DFT results

1. (0001) face of alpha-phase Al₂O₃, hydroxylated to 5.1 terminally bound and 5.1 bridge-bonded OH per nm², surface O atom (bonded to Al, and to Hf of the adsorbate; level with the adsorbate-free surface's top heavy atom) beside the adsorbed product of the step O-H* + Hf(NEtMe)4 → O-Hf(NEtMe)3* + HNEtMe, coverage = 0.73/nm2: r2SCAN+rVV10 (remark: the product may have lower forms) bond length d(O-Al) 1.68 angstrom, oxygen–hafnium bond distance to the adsorbate 1.95 angstrom